Calculated properties

* orthorhombic AgSe2Tm (space group P2_12_12_1), at 300 K: r2SCAN lattice thermal conductivity within one 100 nm grain (a) 0.64 W/(m K), lattice thermal conductivity within one 100 nm grain (b) 0.62 W/(m K), lattice thermal conductivity within one 100 nm grain (c) 0.72 W/(m K)